* YCuBi2 in P4/nmm, #129: r²SCAN modulus of rigidity 16 GPa, Young's modulus E 44 GPa
* BaZnOTe in P63mc, #186: HSE calculated minimum direct energy gap 2.93 eV, density 5.52 g/cc
* δ′-dititanium nitride: r²SCAN bulk modulus B 193 GPa
* ZnInGaS4 in R3m, #160: HSE calculated bandgap 0.8 eV
* gadolinium oxytelluride in P-3m1, #164: r²SCAN magnetization M 0.0 μB/atom
* Ge3O4F4 in P21/c, #14: r2SCAN+rVV10 modulus of rigidity 48 GPa, Young's modulus E 120 GPa
* TlTaS3 in Pnma, #62: r2SCAN+rVV10 magnetization M 0.0 μB/atom
* EuIrSi3 in I4mm, #107: r²SCAN magnetization M 0.0 μB/atom
* orthorhombic Sr-122: GGA-PBE ΔEf -0.6 eV per atom
* LiNi3FeO5 in Cm: r2SCAN+U density 5.83 g/cc, energy relative to competing phases 10 meV atom⁻¹
* NiIr5Cu4 in P4/n, #85: GGA-PBE mean atomic volume 13 A^3/atom
* CoCrO(PO4) in C2/m, #12: r2SCAN+U calculated bandgap 1.6 eV